First-principles data

crystal	symmetry	case	theory	remark	result	expt.
pyrochlore In2O7Ru2	-	-	hybrid DFT (HSE06)	-	calculated band-gap energy 1.6 eV	-
GdGaAl34N36	P3m1	-	DFT (r2SCAN)	-	shear modulus μ 123 GPa; Young's modulus 307 GPa	-
GaAlSb2	P-4m2	-	r2SCAN+rVV10	-	ΔH_f -0.2 eV atom⁻¹	-
IMgSbTe2	P321	-	rev-vdW-DF2	-	sliding barrier ΔE_slide 0.42 meV/Å²; sliding barrier ΔE_slide (larger value if there are two inequivalent gaps) 0.76 meV/Å²	-
B4Fe5O12	P-1	-	r2SCAN+U	-	compression modulus 130 GPa	-
AlAsGeO6	P1	F at an interstitial site (F_i)	r2SCAN, against HSE06's band edges	-	donor ionization energy 4.20 eV	-
brownmillerite-type Al2Ca2O5	-	-	DFT (r2SCAN)	-	donor level depth E_C − E_D (hydrogenic model) 75.67 meV; a_B* of a hydrogen-like donor 8.4 Å; static dielectric constant for point-charge screening 11.4	-
C4Hf3Sn2Ta3	P-3m1	-	DFT (r2SCAN)	52% if the elements aren't told apart	proportion of the equilibrium particle surface occupied by the dominant facet type 32 %	-
Sb8O9	R3m	neutral Sb vacancy, Sb-rich	r2SCAN+rVV10	-	E_f 1.3 eV	-
La9O21PoTa2	P1	-	r2SCANh	-	volume per atom 15 A^3/atom	-
AgAl2CGa	R-3m	(01-15) facet	DFT (r2SCAN)	-	E_surf 1.0 J/m2	-
CdGa2Se4	R3	-	r2SCAN+rVV10	-	density 4.99 g cm⁻³; energy above the convex hull of competing phases 26 meV per atom; cohesive energy 3.31 eV atom⁻¹	CdGa2Se4 (defect chalcopyrite, I-4): density = 5.32 g/cm³
CsS12Se4Zr18	Cmmm	(001) facet	DFT (r2SCAN)	-	work function φ 1.1 eV	-
AlHfNi	P-62m	(20-21) facet, no spin	DFT (r2SCAN)	-	E_surf 2.2 J/m2	-
BeNi7SSe15	Cm	-	DFT (r2SCAN)	-	compression modulus 77 GPa	-
CdInLiS3	C2/m	(001) facet	r2SCAN+rVV10	-	ionization potential (semilocal DFT) 6.71 eV; electron affinity E_ea calculated with a semilocal XC functional 4.87 eV	-